DFT results

Sc2SiO5 (I41/amd) | r²SCAN with spin–orbit coupling | hole-band spin splitting: 0.00 meV | valence-band spin-splitting strength α_v: 0.00 eV Å | SOC-induced conduction-band spin splitting: 0.00 meV | conduction-band spin-splitting coefficient α: 0.00 eV Å
Na2CdSnCl6 (R3) | r²SCAN with spin–orbit coupling | hole-band spin splitting: 0.00 meV | SOC-induced conduction-band spin splitting: 0.00 meV | conduction-band spin-splitting coefficient α: 0.10 eV Å
K2Ta3Cl9 (C2/m) | r²SCAN with spin–orbit coupling | hole-band spin splitting: 0.00 meV | valence-band spin-splitting strength α_v: 0.00 eV Å | SOC-induced conduction-band spin splitting: 0.00 meV | conduction-band spin-splitting coefficient α: 0.00 eV Å
C4H4Cl4O3 (P21/c) | r²SCAN with spin–orbit coupling | hole-band spin splitting: 0.00 meV | valence-band spin-splitting strength α_v: 0.00 eV Å | SOC-induced conduction-band spin splitting: 0.00 meV | conduction-band spin-splitting coefficient α: 0.00 eV Å
Te2O3F2 (P-1) | r²SCAN with spin–orbit coupling | hole-band spin splitting: 0.00 meV | valence-band spin-splitting strength α_v: 0.00 eV Å | SOC-induced conduction-band spin splitting: 0.00 meV | conduction-band spin-splitting coefficient α: 0.00 eV Å
C6H6KLiO7 (P-1) | r²SCAN with spin–orbit coupling | hole-band spin splitting: 0.00 meV | valence-band spin-splitting strength α_v: 0.00 eV Å | SOC-induced conduction-band spin splitting: 0.00 meV | conduction-band spin-splitting coefficient α: 0.00 eV Å
C12H16O3 (P-1) | r²SCAN with spin–orbit coupling | hole-band spin splitting: 0.00 meV | valence-band spin-splitting strength α_v: 0.00 eV Å | SOC-induced conduction-band spin splitting: 0.00 meV | conduction-band spin-splitting coefficient α: 0.00 eV Å
disodium trisilicate (Na2Si3O7) (P21/c) | r²SCAN with spin–orbit coupling | hole-band spin splitting: 0.00 meV | valence-band spin-splitting strength α_v: 0.00 eV Å | SOC-induced conduction-band spin splitting: 0.00 meV | conduction-band spin-splitting coefficient α: 0.00 eV Å
C16H17ClO4 (P-1) | r²SCAN with spin–orbit coupling | hole-band spin splitting: 0.00 meV | valence-band spin-splitting strength α_v: 0.00 eV Å | SOC-induced conduction-band spin splitting: 0.00 meV | conduction-band spin-splitting coefficient α: 0.00 eV Å
NH4Sb4F13 (I-4) | r²SCAN with spin–orbit coupling | hole-band spin splitting: 0.00 meV | SOC-induced conduction-band spin splitting: 2 meV
Ta2Ru3Sn2 (R3m) | r²SCAN with spin–orbit coupling | hole-band spin splitting: 18 meV | valence-band spin-splitting strength α_v: 0.35 eV Å | SOC-induced conduction-band spin splitting: 0.00 meV | conduction-band spin-splitting coefficient α: 0.09 eV Å
K2CdI2Br2 (Ama2) | r²SCAN with spin–orbit coupling | hole-band spin splitting: 29 meV | valence-band spin-splitting strength α_v: 0.15 eV Å | SOC-induced conduction-band spin splitting: 0.00 meV | conduction-band spin-splitting coefficient α: 0.10 eV Å
Ca3Si2As4 (P21/c) | r²SCAN with spin–orbit coupling | hole-band spin splitting: 0.00 meV | valence-band spin-splitting strength α_v: 0.00 eV Å | SOC-induced conduction-band spin splitting: 0.00 meV | conduction-band spin-splitting coefficient α: 0.00 eV Å
KMgAlSb2 (C2/m) | r²SCAN with spin–orbit coupling | hole-band spin splitting: 0.00 meV | valence-band spin-splitting strength α_v: 0.00 eV Å | SOC-induced conduction-band spin splitting: 0.00 meV | conduction-band spin-splitting coefficient α: 0.00 eV Å
C13H12ClN3O3 (Cc) | r²SCAN with spin–orbit coupling | hole-band spin splitting: 0.00 meV | SOC-induced conduction-band spin splitting: 0.00 meV
CsICl3 (I4/mmm) | r²SCAN with spin–orbit coupling | hole-band spin splitting: 0.00 meV | valence-band spin-splitting strength α_v: 0.00 eV Å | SOC-induced conduction-band spin splitting: 0.00 meV | conduction-band spin-splitting coefficient α: 0.00 eV Å
selenium disulphide (SeS2) (C2) | r²SCAN with spin–orbit coupling | hole-band spin splitting: 120 meV | SOC-induced conduction-band spin splitting: 35 meV
NaClF6 (C2/m) | r²SCAN with spin–orbit coupling | hole-band spin splitting: 0.00 meV | valence-band spin-splitting strength α_v: 0.00 eV Å | SOC-induced conduction-band spin splitting: 0.00 meV | conduction-band spin-splitting coefficient α: 0.00 eV Å
CsRbCl2F2 (I4mm) | r²SCAN with spin–orbit coupling | hole-band spin splitting: 0.00 meV | SOC-induced conduction-band spin splitting: 0.00 meV
Ca9CdO10 (C2/m) | r²SCAN with spin–orbit coupling | hole-band spin splitting: 0.00 meV | valence-band spin-splitting strength α_v: 0.00 eV Å | SOC-induced conduction-band spin splitting: 0.00 meV | conduction-band spin-splitting coefficient α: 0.00 eV Å
C9H14O4S (P-1) | r²SCAN with spin–orbit coupling | hole-band spin splitting: 0.00 meV | valence-band spin-splitting strength α_v: 0.00 eV Å | SOC-induced conduction-band spin splitting: 0.00 meV | conduction-band spin-splitting coefficient α: 0.00 eV Å
C7H7ClCuNO2 (P21/c) | r²SCAN with spin–orbit coupling | hole-band spin splitting: 0.00 meV | valence-band spin-splitting strength α_v: 0.00 eV Å | SOC-induced conduction-band spin splitting: 0.00 meV | conduction-band spin-splitting coefficient α: 0.00 eV Å
Ga4SnS7 (Pc) | r²SCAN with spin–orbit coupling | hole-band spin splitting: 0.00 meV | SOC-induced conduction-band spin splitting: 0.00 meV
Ba6Lu2Mo3O18 (R-3m) | r²SCAN with spin–orbit coupling | hole-band spin splitting: 0.00 meV | valence-band spin-splitting strength α_v: 0.00 eV Å | SOC-induced conduction-band spin splitting: 0.00 meV | conduction-band spin-splitting coefficient α: 0.00 eV Å